Computed values

r²SCAN+D3(BJ) gives CaPbF4 in P4/nmm a formation energy of -3.25 eV/atom. RPBE gives CoAg in P-6m2 a formation energy of 0.46 eV/atom. r2SCAN gives Pt3Te8V in P2/m, monoclinic (remark: doubtful: it includes the strain energy of another functional's geometry) a formation energy of -0.41 eV/atom. PBE gives InSn in Pm-3m, cubic a formation energy of 0.06 eV/atom. PBE gives LuO3Y in Pm-3m, cubic a formation energy of -2.91 eV/atom. PBE predicts that FeMoNiPt in P4mm, tetragonal has a formation energy of -0.12 eV/atom. LDA gives NiPtSi in F-43m, cubic a formation energy of -0.22 eV/atom. r2SCAN predicts that ordered Ge0.625Si0.375 in Pm, monoclinic has a formation energy of 0.03 eV/atom.